MgZnSe2 (P3m1), P substituting for Se (next to 1 Mg and 3 Zn), under -0.8% of biaxial strain in the (0001) plane, 1 in 18 by PBEsol -> cell parameter a 4.053 angstrom, c-axis lattice parameter 6.739 angstrom, mean distance between the dopant and its 4 nearest neighbours 2.372 angstrom, lattice volume change on a per-atom basis -0.185 %